Q: What does r²SCAN+rVV10 give for the initially bare rutile SnO2(110) surface at HBr coverage of 0.8 nm⁻² (1.29 nm² surface cell) (remark: sensitive to the slab's thickness)?
A: The number of broken back bonds in the cell is 0.

Q: What does r²SCAN+rVV10 give for the reaction Zr(Me2amd)* + F* + H(Me2amd)(g) → Zr(Me2amd)2* + HF(g) (Me2amd = N,N'-dimethylacetamidinate) at a top Zr atom (originally bonded to 6 F) on β-ZrF4(-111) (1.80 nm² cell) (remark: not checked against measurements)?
A: The reaction energy of the ligand's uptake is 1.09 eV.

Q: What does rev-vdW-DF2 give for an ordered monolayer of the phosphonic acid C6H6F9O3P (R-PO(OH)2 → RPO3H* + ½ H2, R = 1H,1H,2H,2H-perfluorohexyl) on clean ruthenium (0001) surface (Γ = 2.27 molecules nm⁻², 1/cell) (remark: this kind of calculation missed its lab check; such tilts were far too large)?
A: The tilt of the tails from the surface normal is 63 degrees.

Task: estimate the HSE06 at r²SCAN's lattice result for the Cl_O defect in c-indium oxide (charge +1, C1 symmetry, atom: the defect's Cl, with 4 In and 4 O as neighbours).
Answer: single-atom (Einstein) wavenumber (stiffest axis, with all other atoms held) 373 cm-1

Task: estimate the rev-vdW-DF2 result for the surface reaction cyclo[C(CH3)CH2CH2CH2CH2](ads) → cyclo[C(CH3)CH2CH2CH2CH](ads) + H(ads) on Rh(100) (remark: not checked against measurements).
Answer: reaction energy (each species adsorbed separately) -0.54 eV

Task: estimate the PBEsol result for the band of the antisymmetric deformation of SiH3 bonded to Ge (2 modes per cell) at the reacting site after the step SiH3CH3(g) → SiH3* + CH3* (at the two atoms of one dimer (bare Si and bare Ge)) on Si (001) (2×1 phase, H-capped elsewhere) (cell area 2.4 nm²) (remark: not checked against measurements; the product may have lower forms; rough, from few k-points).
Answer: infrared intensity (per cell, summed over both in-plane directions) 130 km/mol

Task: estimate the r²SCAN+rVV10//rev-vdW-DF2 result for the reaction MoCl5* → MoCl4* + Cl* on Si-terminated tetragonal MoSi2(112) precovered with 6.5 CH3 per nm² (1.24 nm² cell) (remark: the same calculation in rev-vdW-DF2 missed its lab check on clean surfaces' barriers; the layer has a lower arrangement that the search missed; the surface itself rearranges; may include a further rebuilding of the surface; any barrier to entering the layer is left out).
Answer: energy of the transition state relative to the gas-phase reactant -1.08 eV

Task: estimate the r²SCAN (VASP) result for interstitial H at the intrinsic stacking fault on (111) in carbon [Fd-3m] (q = +1, with respect to the lowest-energy site in the bulk) (remark: not checked against measurements; a relaxation didn't converge).
Answer: site energy (0.1 Å from the fault's middle, beside 2 C) -0.074 eV, site energy (1.0 Å from the fault's middle, beside 2 C) -0.194 eV, site energy (1.9 Å from the fault's middle, beside 2 C) -0.018 eV, site energy (3.1 Å from the fault's middle, beside 2 C) 0.031 eV, site energy (4.4 Å from the fault's middle, beside 2 C) 0.048 eV and site energy (4.6 Å from the fault's middle, beside 2 C) 0.042 eV

Q: What does HSE06-D3(BJ)//r²SCAN+rVV10 give for the etch step (*N)SiCl3 + HCl(g) → *NH + SiCl4(g) (HCl breaking the last Si-N back bond; once the site has reacted with 2 HCl) on (0001)-oriented β-Si3N4 capped with Cl and NH at respective areal densities of 6.0 and 6.0 per nm² (1.50 nm² surface cell) (remark: includes the strain of a crowded layer; one edge is a state of the slab's back)?
A: The lowest unoccupied level of the slab (after the step, with any gaseous product gone, relative to vacuum) is -1.90 eV.

Q: What does HSE06-D3(BJ)//r²SCAN+rVV10 give for a neutral In atom on Si's site in H-terminated Si(001)-(2×1) under −1.5% biaxial strain (2.29 nm² supercell) (remark: r2SCAN+rVV10 missed its lab check; its electronic state is in doubt)?
A: The segregation energy from the ninth atomic layer to the sixth atomic layer (negative if favourable) is -0.05 eV and the segregation energy from the ninth atomic layer to the top atomic layer, with that site's H gone to the gas as ½ H2 (negative if favourable) is -0.80 eV.

Task: estimate the r²SCAN+rVV10 result for one N2 molecule in a-ZrSiO4 (most stable site in a single supercell, center 2.25 Å from the nearest unperturbed host atom, shortest guest–host distance d(N–O) = 2.49 Å, static) (remark: a learned potential made the glass).
Answer: Bader charge of the molecule -0.06 e, bond length in the molecule 1.110 Å, largest displacement of an atom of the glass 0.26 Å and strain energy of the glass 0.23 eV

Task: estimate the LAK on r²SCAN geometries result for an O atom (bonded to 1 In and 4 Zn; 3.10 Å from the defect) at interstitial H (charge +1; as a hydroxyl; nearest metals Zn at 2.4 Å, Zn at 2.4 Å, Zn at 2.5 Å, In at 2.8 Å and Ga at 2.8 Å) in amorphous In-Ga-Zn oxide (In:Ga:Zn = 1:3:6) (remark: such values missed their lab check; a learned potential made the glass; includes a lasting rearrangement of the glass).
Answer: quadrupole coupling C_Q of ¹⁷O 1.56 MHz

Task: estimate the r²SCAN+rVV10 result for the band of the O-H stretch of OH bonded to Hf (the 3rd highest in wavenumber of 3 such; one mode per cell) at the reacting site before the step Hf-O-H* + SiMe3(NMe2) → Hf-O-SiMe3* + HNMe2 (earlier: HfCl4 binds at O-H and loses Cl as HCl, then H2O replaces the grafted group's Cl with OH, releasing HCl (three times)) on hydroxylated α-cristobalite SiO2(101) (single silanols, 4.9 OH/nm²) (cell area 1.6 nm²) (remark: such values missed their lab check in r2SCAN+rVV10).
Answer: harmonic wavenumber 3807 cm-1, anharmonic wavenumber (Morse estimate) 3623 cm-1 and harmonic wavenumber with D in place of H 2771 cm-1

Q: What does RPBE//r²SCAN+rVV10 give for the reaction HCl(g) → HCl(surface, split or whole) on MgO(111) (hydroxylated, initial bridging OH: 13.1 nm⁻², HCl adsorbed: 6.6 nm⁻²) (0.92 nm² surface cell) (remark: not checked against measurements; a rebuilt layer, which a real surface needn't reach)?
A: The mean reaction energy (from zero up to this coverage) is -0.47 eV and the mean reaction energy (from 4.4 per nm² up to this coverage) is -0.67 eV.

Task: estimate the PBEsol result for polar orthorhombic (Pca21) Hf0.25Zr0.75O2 with Ca on 6.25% of the cation sites and compensating vacancies on 3.12% of the O sites (stress-free, one quasi-random Zr23Hf7Ca2O62 cell, lowest unconstrained path found for polarization reversal in 32 formula units) (remark: not checked against measurements).
Answer: switching barrier 28.0 meV per formula unit

Q: What does PBE0-D3(BJ)//ωB97X-D3(BJ) give for the gas-phase protolysis Rh(EtCp)(cod) + HI → Rh(cod)I + EtCpH (EtCpH: 1-ethylcyclopentadiene, cod: 1,5-cyclooctadiene) (remark: the same calculation in ωB97M-V missed its lab check on activation energies; the saddle lies below the separated products)?
A: The activation enthalpy at 298 K (from separated reactants, singlet path) is 20.6 kJ/mol.

Q: What does transition-state theory with Eckart tunneling on PW6B95-D3(BJ)//ωB97X-D3(BJ) give for the gas-phase protolysis Nb(N(CH3)2)5 + H2O2 → Nb(N(CH3)2)4(OOH) + HN(CH3)2 (remark: the same calculation in ωB97M-V missed its lab check on rates; part of the path wasn't followed, so the barrier may be higher; overstated, as the saddle lies below the reactants)?
A: The log10 of the rate constant in cm³ molecule⁻¹ s⁻¹ (100 °C, high-pressure limit) is -13.0, the log10 of the rate constant in cm³ molecule⁻¹ s⁻¹ (200 °C, high-pressure limit) is -13.5, the log10 of the rate constant in cm³ molecule⁻¹ s⁻¹ (300 °C, high-pressure limit) is -13.7 and the log10 of the rate constant in cm³ molecule⁻¹ s⁻¹ (400 °C, high-pressure limit) is -13.9.

Q: What does RPBE//r²SCAN+rVV10 give for the reaction O-H* + (O)2MoCl3* → (O)3MoCl2* + HCl (later ligand exchange; following O-H* + MoCl5 → O-MoCl4* + HCl and then O-H* + O-MoCl4* → (O)2MoCl3* + HCl; the grafted Mo is bonded to two O and one OH of the surface) on hydroxyl-covered α-Al2O3(0001) surface bearing 15.3 bridging OH groups nm⁻² (1.37 nm² surface cell) (remark: not checked against measurements)?
A: The reaction energy (to the separated products) is 0.48 eV, the reaction energy (to the separated products, at the best site found) is 0.36 eV, the reaction energy (to the adsorbed products, before desorption) is 0.43 eV and the desorption energy of the gaseous product is 0.05 eV.

Q: What does r²SCAN ΔSCF on r²SCAN+rVV10 geometries give for a surface Ta atom (bonded to 10 Ta, and to Si and Cl of the adsorbate; 0.1 Å above the adsorbate-free surface's top heavy atom; Ta-Ta 2.79 to 3.56 Å, Ta-adsorbate Si 2.50 Å, Ta-adsorbate Cl 2.54 Å) beside reacted SiHCl3 (split into ClSi (on Ta), H (on Ta) and 2 × Cl (on Ta)) on bare Ta(110) surface (0.81 nm⁻² coverage) (remark: its lab check passed, but had no case like this; other products may be lower)?
A: The core-level Ta 4f7/2 binding energy (from the Fermi level, calibrated to one measured line) is 21.92 eV, the core-level Ta 4f7/2 binding-energy shift (relative to the substrate's own line) is 0.35 eV, the initial-state part of the Ta 4f7/2 shift (relative to the substrate's own line) is 0.34 eV and the final-state (screening) part of the Ta 4f7/2 shift (relative to the substrate's own line) is 0.01 eV.

Task: estimate the HISS result for the Cl_Se defect in 2H-tungsten diselenide (total spin moment of 0 μB in the +1 charge state and 1 μB in the 0 charge state) (remark: the carrier changes its orbital on the way; from an extrapolated curve; such barriers missed their lab check, and real ones can be far lower).
Answer: classical capture barrier from the configuration-coordinate curves (electron capture at charge +1) 0.06 eV

Q: What does r²SCAN on HSE06 geometries give for Ta_Hf-Sn_Hf in monoclinic hafnium oxide [P21/c] (charge 0, spin 1/2, about C1 symmetry, nucleus: O with 3 Hf at 2.10 to 2.21 Å and 1 Sn at 2.36 Å, 2.36 Å from the atom with the most spin) (remark: this charge is never the stable one; in a test radical the isotropic part was over 25% off the all-electron value)?
A: The isotropic ¹⁷O hyperfine coupling a is -63.2 MHz and the axial ¹⁷O hyperfine coupling b (A∥ = a + 2b) is -6.78 MHz.

Q: What does LDA give for wurtzite AlN with Zr on 6.25% of the cation sites and compensating vacancies on 2.08% of the cation sites ((0001) film at -2% biaxial strain, one quasi-random Al44Zr3N48 cell, uniform polarization reversal through the layered hexagonal structure) (remark: the same calculation in r2SCAN+rVV10 missed its lab check; real films switch at far lower fields)?
A: The intrinsic coercive field from the path's steepest slope (forward) is 36.8 MV/cm and the intrinsic coercive field from the path's steepest slope (backward) is 36.8 MV/cm.

Q: What does r²SCAN on HSE06 geometries give for Li on Ga's site next to O on N's site in wurtzite GaN [P63mc] (charge 0, spin 1/2, about Cs symmetry, nucleus: Ga with 4 N at 1.92 to 1.96 Å, 1.94 Å from the atom with the most spin, mean of 2 alike)?
A: The quadrupole coupling eQVzz/h of ⁶⁹Ga is 14.6 MHz and the net spin on the atom (in its Voronoi cell) is -0.007 electrons.

Q: What does PBEsol give for Y solute at the Σ9(221)[1-10] STGB in bcc Mo (A = 0.89 nm² per solute) (remark: the same calculation in r2SCAN missed its lab check)?
A: The segregation energy from a substitutional site in bulk Mo (negative if bound) (most stable site) is -2.38 eV.